DFT results

Q: What does r2SCAN give for N trapped at a vacancy of Al in TiAl3 (I4/mmm) (the lowest of the inequivalent Al sites, N next to 3 Al and 2 Ti)?
A: The nearest N–Al separation is 1.96 angstrom, the nearest N–Ti separation is 1.96 angstrom, the N distance to the closest unrelaxed Al site (occupied sites only) is 1.86 angstrom and the separation between the nitrogen atom and the closest vacant aluminum lattice site is 2.0 angstrom.